{"compound": "bare W(110)", "system": "MoCl5 adsorbed on a full inhibitor layer of (dimethylamino)dimethyl(3,3,3-trifluoropropyl)silane (bound by SiMe2(C2H4CF3)(NMe2) → SiC6H13NF3* + CH3*; 1.3 per nm²), 1.48 nm² cell", "method": "transition-state theory on rev-vdW-DF2//r2SCAN+rVV10", "remark": "not checked against measurements; the inhibitors move aside, over an unknown barrier; with estimated vibrations", "Arrhenius activation energy E_a,des for desorption of the intact molecule, T = 400 °C [eV]": 5.29, "lg(k_des/s⁻¹), molecular desorption, T = 250 °C": -32.3, "lg(k_des/s⁻¹), molecular desorption, T = 400 °C": -20.9, "lg(k_des/s⁻¹), molecular desorption, T = 550 °C": -13.7}